Formula & Symmetry & Functional & Weiss temperature θW [K] \\
\hline
NaGd(SO4)2 & P21/m & DFT (r2SCAN) & -0.53 \\